HSE06 hybrid DFT gives ZnSnMg₂O₄ [P2/m] (under 16 GPa) a computed band gap of 0.6 eV.
vdW-DF-cx predicts that CdZnSr₄O₆ [C2/m] (under 4 GPa) has a computed band gap of 1.0 eV.
HSE06 hybrid DFT gives GaInZnSe₂Te₂ [C2] a computed band gap of 1.7 eV.
vdW-DF3-opt2 gives Sn2CdO2I2 [C2/m] (on the lattice of Pb2CdO2I2) a computed band gap of 1.6 eV.
N12 predicts that sigma-AlTa₂ (biaxial ε_∥ = +3.6%, (110) plane) has a computed band gap of 0.0 eV. As measured, unstrained AlTa2 (P42/mnm) has a band gap of 0 eV (metallic, no gap).
HSE06+D3(BJ) gives TiHfSSe₂Te [Pm] (remark: doubtful: the cell's symmetry or starting geometry may have kept it from a lower structure) a computed band gap of 0.0 eV.
r2SCAN meta-GGA gives Co6PtNi [Pmm2] a computed band gap of 0.0 eV.
r2SCAN meta-GGA gives Hg₂Pb₂SSe₃ [Cm] (remark: doubtful: it relaxed to a cell whose proportions differ from the given one's by over 8%) a computed band gap of 0.9 eV.